First-principles data

Calculations on Tl replacing Ga in BiGa4In [F-43m] (doped with 6.25% thallium) with GGA-PBEsol yield a cell length a of 8.124 Å, a mean dopant–neighbour distance over the 6 closest atoms of 3.093 Å and a relative change in volume per atom of 3.728 %.
With r²SCAN, we obtain for Ca substituting for Sr in Sr2Cu3O5 [Cmmm] (1 in 8) a cell length a of 3.900 Å, a unit-cell parameter b of 19.35 Å, a lattice constant c of 3.439 Å, a mean dopant–neighbour distance over the 8 closest atoms of 2.537 Å and a relative change in volume per atom of -1.329 %.
Calculations on Sn replacing Ge in ZrLaGe [I4/mmm] (1 in every 10 substituted) with r²SCAN yield a cell length a of 4.305 Å, a lattice constant c of 16.74 Å, a mean dopant–neighbour distance over the 9 closest atoms of 3.194 Å and a relative change in volume per atom of 1.446 %.
Calculations on Li replacing Si in naquite (iron monosilicide) (1 in every 16 substituted) with r²SCAN (remark: doubtful: the cells may be in different spin or electronic states, so their differences needn't come from the stated change) yield a cell length a of 4.452 Å, a mean dopant–neighbour distance over the 13 closest atoms of 2.549 Å and a relative change in volume per atom of 3.349 %.